First-principles data

## ZnMn2Se4 (Fd-3m), +2.4% isotropic strain within the (001) plane
PBE results
total magnetic moment per atom: 1.13 μB/atom

## NaLiC2 (C2/c), +0.75% biaxial strain in the (001) plane
MACE-MPA-0 (machine-learned potential) results
ΔE vs. the undeformed cell: 0.460 meV/atom
mean in-plane stress (negative in compression): 0.670 GPa

## CdZn2Te3 (P3m1), uniaxial ε_[1-100] = +2%, ε⊥ = 0
bond-order (force field) results
ΔE vs. the undeformed cell: 2.346 meV/atom
uniaxial stress (tension positive): 1.145 GPa

## Mn3Co (P4/mmm), (001)-plane biaxial strain: +3%, cell clamped out of plane
PBE results
remark: doubtful
total magnetic moment per atom: 1.46 μB/atom

## HfZr3O8 (C222), +3% isotropic strain within the (100) plane
HSE06@PBE results
calculated energy gap: 6.04 eV

## ScGa2AlS6 (R3)
GW (G0W0@PBE) results
calculated minimum direct energy gap: 2.220 eV

## YSc2N3 (Immm)
LDA results
bulk modulus B: 205 GPa

## Ti3Ru2Al3 (Pmm2), +0.8% strain applied along the [100] axis
PBE results
cell volume per atom: 15.1 A^3/atom